DFT results

Calculations on KAg2PCl6 in R3 (+1% biaxial strain in the (0001) plane) with r2SCAN (remark: doubtful) yield a hole effective mass m_h* harmonically averaged over directions of 2.484 m_e. Calculations on C5FeO5 in C2/c with optB86b-vdW (remark: doubtful) yield a hole effective mass m_h* harmonically averaged over directions of 6.773 m_e. Calculations on Al6Se5S in P3m1 (-3% biaxial strain in the (0001) plane) with PBEsol+D3 yield a hole effective mass m_h* harmonically averaged over directions of 0.704 m_e. With PBEsol+D3(BJ), we obtain for Si2C3 in C2/m (+1% uniaxial strain along [100]) a hole effective mass m_h* harmonically averaged over directions of 0.425 m_e, a strain energy of 1.300 meV per atom and a uniaxial stress (+ tensile, − compressive) of 4.183 GPa. Calculations on Sr2TeSeV4O16 in C2/m (at 6 GPa) with r2SCAN yield a hole effective mass m_h* harmonically averaged over directions of 1.603 m_e. With PBEsol, we obtain for Sc3InO6 in R3 (remark: doubtful) a hole effective mass m_h* harmonically averaged over directions of 2.242 m_e. With optB88-vdW, we obtain for Ba3ZnN2O in P4/mmm (remark: doubtful) a hole effective mass m_h* harmonically averaged over directions of 0.599 m_e. Calculations on pyrochlore La2Sn2O7 (-3% uniaxial strain along [001]) with WC yield a hole effective mass m_h* harmonically averaged over directions of 0.980 m_e. With r2SCAN, we obtain for BeCl2 in Ibam (on the lattice of BeBr2) a hole effective mass m_h* harmonically averaged over directions of 3.487 m_e. With r2SCAN, we obtain for AuPF6 in C2/c (remark: doubtful: it relaxed to a cell whose proportions differ from the given one's by over 8%) a hole effective mass m_h* harmonically averaged over directions of 5.880 m_e and a ΔE (vs. Fm-3m phase) of -51.87 meV per atom. Calculations on Ca2UP2O10 in C2/m with r2SCAN (remark: doubtful) yield a hole effective mass m_h* harmonically averaged over directions of 3.692 m_e. Calculations on C12H8AuN5O3 in C2 with r2SCAN+D4+SOC (remark: doubtful) yield a hole effective mass m_h* harmonically averaged over directions of 2.131 m_e. Calculations on BaCaHf2O6 in Fm-3m (on the lattice of BaSrHf2O6) with r2SCAN+rVV10 (remark: doubtful) yield a hole effective mass m_h* harmonically averaged over directions of 1.296 m_e. With BLYP, we obtain for CuCN in P6mm (+2.4% biaxial strain in the (11-20) plane) (remark: doubtful: it relaxed to a cell whose proportions differ from the given one's by over 8%) a hole effective mass m_h* harmonically averaged over directions of 3.284 m_e, a strain energy of 16.55 meV per atom and a mean biaxial stress (tension positive) of 5.307 GPa. Calculations on GaAl5P4As2 in Cm (-1% biaxial strain in the (001) plane) with LDA yield a hole effective mass m_h* harmonically averaged over directions of 0.347 m_e, a strain energy of 1.986 meV per atom and a mean biaxial stress (tension positive) of -1.558 GPa. With r2SCAN+SOC, we obtain for Sr2GeTe4 in P2_1/m a hole effective mass m_h* harmonically averaged over directions of 0.341 m_e.